DFT results

compound & space group & system & method & lowest optical-branch frequency at the BZ center (negative for an imaginary mode) [cm⁻¹] \\
\hline
SiGe3O8 & P-4 & - & PBEsol & 40.78 \\
Au1 Ga2 La1 & R-3m, rhombohedral & -1.5% biaxial strain parallel to (0001) & PET-MAD-S 1.6 (machine-learned potential) & 77.59 \\